Relaxed structures from a DFT study of the reaction O-W(NtBu)2(NMe2)* + NH3 → O-W(NtBu)2(NH2)* + HNMe2 (co-reactant's ligand exchange; following O-H* + W(NtBu)2(NMe2)2 → O-W(NtBu)2(NMe2)* + HNMe2; the grafted W is bonded to one O of the surface) on α-cristobalite SiO2(101) with 4.9 single silanols per nm²

They can include metastable forms, forms that only their symmetry keeps from distorting, and reference structures, such as a clean host or a free molecule. Many lattices were held, and may come from another functional. Learned potentials proposed many of the starting structures, and made any amorphous part.

A slab (8 C, 35 H, 3 N, 64 O, 32 Si and 1 W atoms), relaxed in r2SCAN+rVV10 with the first 40 atoms held:
143
Lattice="12.8567 0 0 -2.0524 12.6918 0 0 0 27.5" pbc="T T F"
H 7.08 2.814 6
H 3.353 5.987 6
H -0.375 9.16 6
H 8.755 12.333 6
H 1.73 0.184 6.474
H 10.859 3.357 6.474
H 7.132 6.53 6.474
H 3.405 9.703 6.474
O 5.86 1.102 7.332
O 2.133 4.275 7.332
O 11.262 7.448 7.332
O 7.535 10.621 7.332
Si 6.589 2.542 7.355
Si 2.862 5.715 7.355
Si -0.866 8.888 7.355
Si 8.264 12.061 7.355
Si 2.254 0.295 7.843
O 9.267 0.518 7.773
Si 11.383 3.467 7.843
O 5.539 3.691 7.773
Si 7.656 6.64 7.843
O 1.812 6.864 7.773
Si 3.929 9.813 7.843
O 10.941 10.037 7.773
O 0 2.816 7.898
O 9.129 5.989 7.898
O 5.402 9.162 7.898
O 1.675 12.335 7.898
Si 5.232 0.017 8.345
O 2.383 1.84 8.29
Si 1.505 3.19 8.345
O 11.512 5.013 8.29
Si 10.634 6.363 8.345
O 7.785 8.186 8.29
Si 6.907 9.536 8.345
O 4.058 11.358 8.29
O 7.806 2.577 8.414
O 4.078 5.75 8.414
O 0.351 8.923 8.414
O 9.481 12.096 8.414
Si 5.381 4.893 8.848
Si 9.105 1.72 8.851
O 10.41 2.673 8.866
O 6.681 5.851 8.865
Si 1.649 8.065 8.855
O 2.954 9.019 8.867
Si 10.776 11.239 8.851
O -0.772 12.188 8.87
O 5.241 0.652 9.83
O 1.552 3.799 9.837
O 10.69 7.012 9.818
O 6.907 10.167 9.834
O 8.909 1.15 10.348
O 5.209 4.299 10.337
O 10.529 10.68 10.348
O 1.442 7.494 10.354
O 9.273 5.28 11.179
O 1.793 11.644 11.249
Si 4.61 0.386 11.291
O 0.153 2.085 11.271
Si 0.915 3.517 11.287
Si 10.028 6.71 11.251
O 5.48 8.518 11.296
Si 6.278 9.927 11.302
O -0.135 4.703 11.611
O 8.982 7.886 11.6
O 3.581 1.577 11.666
O 5.29 11.138 11.689
Si 9.435 1.335 11.868
Si 5.721 4.522 11.857
Si 1.943 7.656 11.887
Si 11.063 10.801 11.868
O 10.903 0.686 12.043
O -0.318 10.162 11.971
O 7.196 3.903 12.086
O 3.417 7.031 12.072
O 5.831 6.088 12.221
O 9.585 2.896 12.27
Si 8.74 4.27 12.337
O 2.043 9.213 12.32
Si 1.2 10.589 12.327
O 5.788 0.419 12.392
Si 12.436 1.048 12.379
O 2.068 3.556 12.419
O 11.185 6.713 12.383
Si 4.948 7.435 12.384
O 7.476 9.908 12.391
O -1.654 12.343 12.353
Si -0.358 5.839 12.744
Si 8.765 9.007 12.749
O 8.404 0.58 12.849
Si 3.426 2.743 12.791
O 4.688 3.742 12.815
O 0.912 6.835 12.834
O 10.057 9.984 12.841
Si 5.066 12.291 12.812
O -0.24 1.751 13.843
O 8.953 5.002 13.786
O 1.313 11.326 13.762
O 5.049 8.022 13.889
H 9.859 4.962 14.127
H -0.382 4.193 14.249
O -0.703 5.1 14.16
H 8.644 7.327 14.21
H 5.92 8.272 14.219
O 8.456 8.274 14.169
O 3.319 2.135 14.286
O 4.872 11.679 14.299
H 0.344 1.298 14.477
H 2.494 1.69 14.532
H 11.396 8.378 14.554
H 3.965 11.599 14.618
H -0.024 7.717 15.359
C -1.056 8.044 15.511
W 0.709 11.58 15.554
H 9.861 9.979 15.811
N 1.632 0.524 15.903
H 11.218 7.187 15.863
N -0.391 10.299 15.988
H 0.718 0.326 16.295
H 4.287 10.063 16.348
H 2.05 1.266 16.456
C -1.112 9.179 16.533
N 2.132 11.66 16.583
C 10.3 9.64 16.751
H 4.651 12.543 16.758
H 9.694 8.812 17.129
H 3.002 9.204 17.214
C 3.746 10.001 17.295
H 10.265 10.455 17.479
C 3.07 11.333 17.633
H 0.555 8.448 17.713
C 4.11 12.456 17.703
H 5.677 0.72 17.915
C -0.489 8.739 17.858
H 4.46 9.733 18.08
H -1.035 7.881 18.259
H 4.831 12.247 18.498
H -0.53 9.549 18.589
H 1.588 10.422 18.925
C 2.323 11.227 18.964
H 1.803 12.163 19.186
H 3.024 11.02 19.778
